First-principles data

[HSE06] LaBaNO(010) (Pca21, No. 29), t_film = 8.6 Å: specific surface energy = 0.42 J m-2